Calculated properties

r2SCAN+rVV10 gives the etch reaction MgO(s) + 2 HCl(g) + 2 THF(g) → MgCl2(THF)2(g) + H2O(g) of bulk MgO (Fm-3m) an overall energy of reaction per atom etched of -0.99 eV.
rev-vdW-DF2//r2SCAN+rVV10 gives the reaction Hf* + 4 F* + 3 Zn(C2H5)2(g) → Hf vacancy + HfF(C2H5)3(g) + 3 ZnF(C2H5)(g) at a top Hf atom (originally bonded to 6 F; already out on the surface, 6.3 Å from its lattice site) on fluorine-terminated m-HfO$_2$($\bar{1}$11) with a F surface density of 18.3 nm⁻² (in a rebuilt form of the surface, 1.31 nm² cell) (remark: r2SCAN+rVV10 missed its lab check on which materials etch; the surface has many rebuilt forms, and lower ones may exist; the surface is metastable, as it has a lower form) an overall energy of reaction per atom etched of 5.50 eV.
r2SCAN+rVV10 gives the etch reaction CoO(s) + 2 HCl(g) + 2 pyridine(g) → CoCl2(py)2(g) + H2O(g) (py = pyridine) of CoO (bulk) (Fm-3m) an overall energy of reaction per atom etched of -1.97 eV.
HSE06-D3(BJ)//r2SCAN+rVV10 predicts that the reaction Ga* + 3 F* + 2 NH3(g) → GaF3(NH3)2(g) at the added Ga atom (originally bonded to 6 F) on GaF3(01-12) with one added GaF3 unit (2.01 nm² cell) (remark: not checked against measurements) has an overall energy of reaction per atom etched of -0.09 eV.
HSE06-D3(BJ)//r2SCAN+rVV10 gives the reaction Al* + 3 F* + 2 HNMe2(g) → Al vacancy + AlF(NMe2)2(g) + 2 HF(g) at a top Al atom (originally bonded to 5 F) on (11$\bar{2}$0) face of alpha-AlF$_3$ (1.39 nm² cell) (remark: r2SCAN+rVV10 missed its lab check on which materials etch) an overall energy of reaction per atom etched of 5.79 eV.
HSE06-D3(BJ)//r2SCAN+rVV10 predicts that the reaction Sn* + 4 F* + 3 HNMe2(g) → Sn vacancy + SnF(NMe2)3(g) + 3 HF(g) at a top Sn atom (originally bonded to 5 O and 1 F) on fluorinated rutile SnO$_2$(110) (9.3 F/nm²) (1.29 nm² cell) (remark: r2SCAN+rVV10 missed its lab check on which materials etch; sensitive to the slab's thickness) has an overall energy of reaction per atom etched of 7.05 eV.
rev-vdW-DF2//r2SCAN+rVV10 gives the etch reaction LaCl3(s) + 2 HCOOH(g) → LaCl(HCOO)2(g) + 2 HCl(g) of LaCl$_3$ (bulk) (P63/m) (remark: only r2SCAN+rVV10 has a lab check's verdict) an overall energy of reaction per atom etched of 2.82 eV.
HSE06-D3(BJ)//r2SCAN+rVV10 predicts that the reaction Co* + 2 Cl* + 2 HNMe2(g) → Co vacancy + Co(NMe2)2(g) + 2 HCl(g) at a top Co atom (originally bonded to 5 Cl) on CoCl2(10-14) (1.49 nm² cell) (remark: r2SCAN+rVV10 missed its lab check on which materials etch) has an overall energy of reaction per atom etched of 5.39 eV.
HSE06-D3(BJ)//r2SCAN+rVV10 predicts that the etch reaction 1/2 Al2O3(s) + 3 HCl(g) + NMe3(g) → AlCl3(NMe3)(g) + 1.5 H2O(g) of Al$_2$O$_3$ (bulk) (R-3c) (remark: only r2SCAN+rVV10 has a lab check's verdict) has an overall energy of reaction per atom etched of -0.35 eV.
r2SCAN+rVV10 predicts that the reaction Cu* + Cl* + CF3COOH(g) → Cu vacancy + Cu(CF3COO)(g) + HCl(g) at a top Cu atom (originally bonded to 3 Cl) on CuCl(110) (1.60 nm² cell) (remark: this method missed its lab check on which materials etch; the whole slab distorted, so it may not be the real surface) has an overall energy of reaction per atom etched of 3.65 eV.
HSE06-D3(BJ)//r2SCAN+rVV10 gives the etch reaction ScF3(s) + 3 HNMe2(g) → Sc(NMe2)3(g) + 3 HF(g) of ScF$_3$ (bulk) (Pm-3m) (remark: only r2SCAN+rVV10 has a lab check's verdict) an overall energy of reaction per atom etched of 7.62 eV.
HSE06-D3(BJ)//r2SCAN+rVV10 predicts that the reaction Pb* + 2 F* + 2 CH3OH(g) → Pb vacancy + Pb(OCH3)2(g) + 2 HF(g) at a top Pb atom (originally bonded to 7 F) on (111)-oriented β-PbF$_2$ surface (1.35 nm² cell) (remark: r2SCAN+rVV10 missed its lab check on which materials etch; may include a rearrangement of the surface; the vacancy's form may be peculiar to r2SCAN+rVV10) has an overall energy of reaction per atom etched of 4.17 eV.
ωB97M-V//r2SCAN+rVV10 gives the reaction Zr* + 4 F* + 4 HNMe2(g) → Zr vacancy + Zr(NMe2)4(g) + 4 HF(g) at a top Zr atom (originally bonded to 6 F) on ($\bar{1}$11)-oriented β-ZrF$_4$ surface (1.80 nm² cell) (remark: r2SCAN+rVV10 missed its lab check on which materials etch) an overall energy of reaction per atom etched of 7.67 eV.
HSE06-D3(BJ)//r2SCAN+rVV10 predicts that the reaction Ti* + 4 Htfac(g) → Ti vacancy holding 4 H + Ti(tfac)4(g) (tfac = trifluoroacetylacetonate) at a top Ti atom (originally bonded to 5 O) on adsorbate-free anatase TiO$_2$(101) (1.55 nm² cell) (remark: r2SCAN+rVV10 missed its lab check on which materials etch) has an overall energy of reaction per atom etched of -0.42 eV.
RPBE//r2SCAN+rVV10 predicts that the reaction Y* + 3 F* + HNMe2(g) → Y vacancy + YF2(NMe2)(g) + HF(g) at a top Y atom (originally bonded to 3 O and 3 F) on fluorine-terminated bixbyite-type Y$_2$O$_3$(111) with a F surface density of 3.1 nm⁻² (1.94 nm² cell) (remark: r2SCAN+rVV10 missed its lab check on which materials etch) has an overall energy of reaction per atom etched of 7.49 eV.
ωB97M-V//r2SCAN+rVV10 gives the reaction In* + 3 F* + PEt3(g) → In vacancy + InF3(PEt3)(g) at a top In atom (originally bonded to 3 O and 3 F) on fluorine-terminated bixbyite-type In$_2$O$_3$(111) with a F surface density of 3.4 nm⁻² (1.78 nm² cell) (remark: not checked against measurements) an overall energy of reaction per atom etched of 4.85 eV.
rev-vdW-DF2//r2SCAN+rVV10 gives the etch reaction LiF(s) + DME(g) → LiF(DME)(g) (DME = 1,2-dimethoxyethane) of bulk LiF (Fm-3m) (remark: only r2SCAN+rVV10 has a lab check's verdict) an overall energy of reaction per atom etched of 1.61 eV.
rev-vdW-DF2//r2SCAN+rVV10 gives the etch reaction SrF2(s) + 2 HCOOH(g) → Sr(HCOO)2(g) + 2 HF(g) of bulk SrF2 (Fm-3m) (remark: only r2SCAN+rVV10 has a lab check's verdict) an overall energy of reaction per atom etched of 3.54 eV.
rev-vdW-DF2//r2SCAN+rVV10 predicts that the etch reaction PdCl2(s) + 2 Hhfac(g) → Pd(hfac)2(g) + 2 HCl(g) of PdCl$_2$ (bulk) (Pnnm) (remark: only r2SCAN+rVV10 has a lab check's verdict) has an overall energy of reaction per atom etched of 1.22 eV.
r2SCAN+rVV10 gives the reaction Sn* + 4 F* + 3 H(Me2amd)(g) → Sn vacancy + SnF(Me2amd)3(g) + 3 HF(g) (Me2amd = N,N'-dimethylacetamidinate) at a top Sn atom (originally bonded to 6 F) on (001) surface of SnF$_4$ (1.65 nm² cell) (remark: this method missed its lab check on which materials etch) an overall energy of reaction per atom etched of 4.52 eV.
RPBE//r2SCAN+rVV10 predicts that the etch reaction ZrF4(s) + 3 H2O(g) → ZrF(OH)3(g) + 3 HF(g) of ZrF$_4$ (bulk) (C2/c) (remark: only r2SCAN+rVV10 has a lab check's verdict) has an overall energy of reaction per atom etched of 2.18 eV.